With r2SCAN+rVV10, we obtain for ZrB4H16 (No. 215) an elastic constant (C11) of 17.3 GPa, an elastic constant (C12) of 3.5 GPa and an elastic constant (C44) of 4.1 GPa.

With r2SCAN+rVV10, we obtain for UNI (No. 129) an electrons per atom (filled shells, U 6d) of 1.8, a band centre from the Fermi level (filled shells, U 6d) of -4.48 eV, an electrons per atom (filled shells, U 5f) of 2.8, a band centre from the Fermi level (filled shells, U 5f) of -1.43 eV, an electrons per atom (filled shells, N 2p) of 3.7 and a band centre from the Fermi level (filled shells, N 2p) of -4.11 eV.

With r2SCAN with spin–orbit coupling, we obtain for KTeO2F (No. 14) a valence spin splitting of 0.00 meV, a valence spin splitting coefficient α of 0.00 eV Å, a conduction spin splitting of 0.00 meV and a conduction spin splitting coefficient α of 0.00 eV Å.

With r2SCAN meta-GGA, we obtain for rubidium bismuth molybdate (RbBiMo2O8) (No. 14) an electrons per atom (filled shells, Mo 4d) of 3.4, a band centre from the valence band top (filled shells, Mo 4d) of -3.99 eV, an electrons per atom (filled shells, O 2p) of 4.8 and a band centre from the valence band top (filled shells, O 2p) of -2.37 eV.

With r2SCAN+U, we obtain for ferrous hydroxychloride (Fe2(OH)3Cl) (No. 12) a nearest neighbours (O–H) of 0.97 Å, a nearest neighbours (Fe–O) of 2.05 Å and a nearest neighbours (H–Cl) of 2.32 Å.

Calculations on YRhIrGa2 (I-4m2) with r2SCAN meta-GGA yield an energy of formation of -0.8 eV per atom.

Calculations on PbCrPuO6 (P-31c) with r2SCAN+U yield a nearest neighbours (Cr–O) of 1.98 Å, a nearest neighbours (Pu–O) of 2.02 Å and a nearest neighbours (Pb–O) of 2.52 Å.

Calculations on TiRb3F6 (No. 2) with r2SCAN+U yield a nearest neighbours (Ti–F) of 1.95 Å and a nearest neighbours (Rb–F) of 2.69 Å.

Calculations on TiNiCa3O6 (No. 167) with r2SCAN+U yield an elastic constant (C11) of 205 GPa, an elastic constant (C12) of 80.5 GPa, an elastic constant (C13) of 57.2 GPa, an elastic constant (C33) of 299 GPa, an elastic constant (C44) of 65.2 GPa and an elastic constant (C14) of 10.8 GPa.

Calculations on ZnCs6Br8 (No. 148) with r2SCAN+rVV10 shifted to the HSE06 gap yield an onset of direct absorption at 1 per μm of 4.83 eV, a theoretical onset above band gap of 0.05 eV, an onset of direct absorption at 10 per μm of 5.07 eV, a direct absorption at 589 nm of 0.00 per μm and an efficiency of an ideal solar cell 0.5 μm thick by direct absorption of 0.0 %.

With r2SCAN meta-GGA, we obtain for GaNiTa4 (No. 97) (remark: metallic, and in good metals electrons carry most of the heat) a bulk over shear modulus of 2.40, a longitudinal sound speed of 4.78 km/s, a transverse sound speed of 2.47 km/s, a mean sound speed of 2.77 km/s, a Debye temperature of 326 K and a minimum lattice thermal conductivity of 0.85 W/(m K).

Calculations on KIn3Cr2O14H6 (No. 166) with r2SCAN meta-GGA yield a shear modulus of 27.7 GPa, a Young's modulus of 68.2 GPa, a Poisson ratio of 0.23, a density of 3.82 g/cm³, a hydrostatic bulk modulus of 39.9 GPa and a universal anisotropy index of 0.49.